Within r2SCAN, SrB2C2 (I4/mcm, #140) is found to have a ρ of 3.734 g/cm³, a ⟨d_NN⟩ of 1.808 Å, a lattice parameter a of 5.395 Å, a unit-cell parameter c of 8.144 Å and an average distance from the Sr site to its 16 nearest neighbors of 2.895 Å.
Al4TeSeS2 (R3m, #160) (P = 2 GPa) was studied in DD-r²SCANH, where its calculated bandgap equals 1.38 eV.
Ba3NF3 (Pm-3m) was studied in PBEsol (remark: doubtful), where its orientationally averaged electronic relative permittivity ε_r,∞ equals 5.275 and its n_∞ (orientational average) equals 2.297.
MoRhCu4 (F-43m, #216) was studied in SOGGA, where its ΔH_f equals 0.11 eV/atom.